We ran r2SCAN on r2SCAN+rVV10 geometries on a surface Ti atom (bonded to 5 N and H, and to C of the adsorbate; 0.1 Å below the adsorbate-free surface's top heavy atom) beside intact adsorbed (benzene)(1,3-cyclohexadiene)ruthenium on pristine TiN(100) (adsorbate coverage of 0.86 per nm²) (remark: partly dissociated, with a bond stretched by over 18%) and found that its Bader charge of Ti (ground state) is 1.83 e and its Bader charge of Ti (with the core hole, counting its charge) is 1.45 e.